| Formula | Symmetry | System | Method | Result | lab value |
|---|---|---|---|---|---|
| Sn5SeTe4 | I4/mmm, tetragonal | - | PBEsol | lowest optical phonon at the zone centre (negative if imaginary) -47.19 cm⁻¹ | - |
| cubic SrTiO3 | Pm-3m | - | PBE | lowest optical phonon at the zone centre (negative if imaginary) -130.9 cm⁻¹; mean electronic relative permittivity 6.336 | electronic permittivity = 6.2 (from n squared) |
| Ga4PAs3 | Amm2 | +3% biaxial strain in the (001) plane | GFN1-xTB (tight binding) | lowest optical phonon at the zone centre (negative if imaginary) 52.10 cm⁻¹ | - |
| RuRhAl2 | Fm-3m | on the lattice of RuCoAl2 | PBE | lowest optical phonon at the zone centre (negative if imaginary) 236.7 cm⁻¹ | - |
| Fe5Ni3 | C2, monoclinic | - | PET-OMat-S (machine-learned potential) | lowest optical phonon at the zone centre (negative if imaginary) 81.76 cm⁻¹ | - |
| LaPd2Ge2 | I4/mmm, tetragonal | - | PBE | lowest optical phonon at the zone centre (negative if imaginary) 45.05 cm⁻¹ | - |
| In2Te5 (diindium pentatelluride) | I4/m, tetragonal | +1.5% uniaxial strain along [001] | PBEsol | lowest optical phonon at the zone centre (negative if imaginary) 39.28 cm⁻¹ | - |
| α-quartz beryllium fluoride | P3_121, trigonal | - | r²SCAN | lowest optical phonon at the zone centre (negative if imaginary) 99.42 cm⁻¹ | - |
| CdI2-type tin diselenide | - | -1.5% uniaxial strain along [1-100] | SevenNet-0+D3(BJ) (machine-learned potential) | lowest optical phonon at the zone centre (negative if imaginary) 118.2 cm⁻¹ | - |
| Mg3ZnO4 | Cmmm, orthorhombic | - | PBEsol | lowest optical phonon at the zone centre (negative if imaginary) 152.8 cm⁻¹ | - |
| MoSSe | - | ultrathin sheet, +2% biaxial strain in its plane | PBEsol | lowest optical phonon at the zone centre (negative if imaginary) 203.6 cm⁻¹ | - |
| anatase HfO2 | I41/amd | - | r²SCAN | lowest optical phonon at the zone centre (negative if imaginary) 115.9 cm⁻¹; mean electronic relative permittivity 3.872; long-wavelength refractive index (mean over directions) 1.968; birefringence (extraordinary less ordinary index) -0.019 | HfO2 (phase not stated): electronic permittivity = 4 (from refractive index squared), refractive index = 2.08 (at 480 nm) |
| Pt2CdCoO4 | P2/m | - | MACE-MPA-0 (machine-learned potential) | lowest optical phonon at the zone centre (negative if imaginary) 54.59 cm⁻¹ | - |
| Zn2SeTe | P2, monoclinic | - | MACE-MPA-0 (machine-learned potential) | lowest optical phonon at the zone centre (negative if imaginary) 49.77 cm⁻¹ | - |
| SnGe | C2/m | +1.5% biaxial strain in the (010) plane | PBEsol | lowest optical phonon at the zone centre (negative if imaginary) 46.20 cm⁻¹ | - |
| Cd3PAs | Cmme, orthorhombic | - | PET-OMat-S (machine-learned potential) | lowest optical phonon at the zone centre (negative if imaginary) -46.90 cm⁻¹ | - |